Al₃Ga₅P₂Sb₆ (Pm) by DFT-LDA (remark: doubtful: it includes the strain energy of another functional's geometry) → energy of mixing from Ga4PSb3 and Al4PSb3 in the R3m structure 3.039 meV/atom